CrWN2 (Cm) was studied in hybrid DFT (HSE06), where its net moment equals 0.00 μB/atom.